Q: What does PBEsol+DMFT give for Co2C (space group P-31m) (on the lattice of Co2N)?
A: The largest lasting moment of a d shell in the paramagnet is 0.251 μB, the largest instantaneous moment of a d shell is 1.456 μB and the mass enhancement of the quasiparticles is 1.605.

Q: What does PBEsol+DMFT give for Al3InIr4Rh4Zn4 (space group P-42m)?
A: The largest lasting moment of a d shell in the paramagnet is 0.041 μB, the largest instantaneous moment of a d shell is 1.107 μB and the mass enhancement of the quasiparticles is 1.052.

Task: estimate the PBEsol+DMFT result for FeNi (space group Pmma).
Answer: largest lasting moment of a d shell in the paramagnet 1.979 μB and largest instantaneous moment of a d shell 2.456 μB

Q: What does PBEsol+DMFT give for Pt3Ni5 (space group P4/mmm)?
A: The largest lasting moment of a d shell in the paramagnet is 0.355 μB, the largest instantaneous moment of a d shell is 1.068 μB and the mass enhancement of the quasiparticles is 1.869.

Task: estimate the PBEsol+DMFT result for SeTeV6 (space group R-3).
Answer: largest lasting moment of a d shell in the paramagnet 0.133 μB, largest instantaneous moment of a d shell 1.885 μB and mass enhancement of the quasiparticles 1.265

Q: What does PBEsol+DMFT give for Co4HfZr3 (space group Pmmm)?
A: The largest lasting moment of a d shell in the paramagnet is 0.486 μB, the largest instantaneous moment of a d shell is 1.491 μB and the mass enhancement of the quasiparticles is 1.622.

Q: What does PBEsol+DMFT give for W2V2STe7 (space group P3m1)?
A: The largest lasting moment of a d shell in the paramagnet is 0.797 μB, the largest instantaneous moment of a d shell is 2.023 μB and the mass enhancement of the quasiparticles is 1.750.

Task: estimate the PBEsol+DMFT result for Cu3V (space group P63/mmc).
Answer: largest lasting moment of a d shell in the paramagnet 2.459 μB and largest instantaneous moment of a d shell 2.924 μB

Task: estimate the PBEsol+DMFT result for B4Mn (space group Immm) (under biaxial strain of +1% in the (001) plane).
Answer: largest lasting moment of a d shell in the paramagnet 0.450 μB, largest instantaneous moment of a d shell 1.804 μB and mass enhancement of the quasiparticles 1.958

Q: What does PBEsol+DMFT give for CoRh3 (space group Pm-3m) (uniaxial strain ∥ [110]: +0.75%)?
A: The largest lasting moment of a d shell in the paramagnet is 0.838 μB, the largest instantaneous moment of a d shell is 1.695 μB and the mass enhancement of the quasiparticles is 1.622.

Q: What does PBEsol+DMFT give for Ni4Pd4Pt (space group I4/mmm)?
A: The largest lasting moment of a d shell in the paramagnet is 0.569 μB, the largest instantaneous moment of a d shell is 1.059 μB and the mass enhancement of the quasiparticles is 2.188.

Q: What does PBEsol+DMFT give for F2O2Pd (space group P-1)?
A: The largest lasting moment of a d shell in the paramagnet is 0.000 μB and the largest instantaneous moment of a d shell is 1.164 μB.

Q: What does PBEsol+DMFT give for Co4Rh3Ru (space group Cm)?
A: The largest lasting moment of a d shell in the paramagnet is 0.752 μB, the largest instantaneous moment of a d shell is 1.670 μB and the mass enhancement of the quasiparticles is 1.776.

Q: What does PBEsol+DMFT give for FeNi5 (space group Cmmm)?
A: The largest lasting moment of a d shell in the paramagnet is 2.486 μB and the largest instantaneous moment of a d shell is 2.724 μB.

Task: estimate the PBEsol+DMFT result for Al5Rh (space group P-3m1).
Answer: largest lasting moment of a d shell in the paramagnet 0.090 μB, largest instantaneous moment of a d shell 1.165 μB and mass enhancement of the quasiparticles 1.069

Q: What does PBEsol+DMFT give for PPtRu (space group F-43m) (under biaxial strain of -0.5% in the (110) plane)?
A: The largest lasting moment of a d shell in the paramagnet is 0.037 μB, the largest instantaneous moment of a d shell is 1.456 μB and the mass enhancement of the quasiparticles is 1.106.

Q: What does PBEsol+DMFT give for HfMoS6Sn (space group P3m1)?
A: The largest lasting moment of a d shell in the paramagnet is 0.425 μB, the largest instantaneous moment of a d shell is 1.910 μB and the mass enhancement of the quasiparticles is 1.390.

Q: What does PBEsol+DMFT give for AgAuV6 (space group Pm-3)?
A: The largest lasting moment of a d shell in the paramagnet is 0.551 μB, the largest instantaneous moment of a d shell is 2.012 μB and the mass enhancement of the quasiparticles is 1.540.

Task: estimate the PBEsol+DMFT result for CaCoFeGe2 (space group I-4m2) (on the lattice of CaIrFeGe2).
Answer: largest lasting moment of a d shell in the paramagnet 0.596 μB, largest instantaneous moment of a d shell 1.856 μB and mass enhancement of the quasiparticles 1.566

Q: What does PBEsol+DMFT give for CrI6Mn2 (space group C2/m) (under biaxial strain of +0.5% in the (001) plane)?
A: The largest lasting moment of a d shell in the paramagnet is 4.879 μB and the largest instantaneous moment of a d shell is 4.891 μB.

Q: What does PBEsol+DMFT give for Co2AlSn2 (space group P-3m1)?
A: The largest lasting moment of a d shell in the paramagnet is 0.082 μB, the largest instantaneous moment of a d shell is 1.323 μB and the mass enhancement of the quasiparticles is 1.290.

Task: estimate the PBEsol+DMFT result for Ag3Cr (space group I4/mmm).
Answer: largest lasting moment of a d shell in the paramagnet 4.560 μB and largest instantaneous moment of a d shell 4.612 μB

Task: estimate the PBEsol+DMFT result for Cr3Pt13 (space group Amm2) (remark: not the ground state).
Answer: largest lasting moment of a d shell in the paramagnet 3.120 μB and largest instantaneous moment of a d shell 3.464 μB

Q: What does PBEsol+DMFT give for HfMn2Ru2Ti2Zr (space group P-4m2)?
A: The largest lasting moment of a d shell in the paramagnet is 0.534 μB, the largest instantaneous moment of a d shell is 1.961 μB and the mass enhancement of the quasiparticles is 1.408.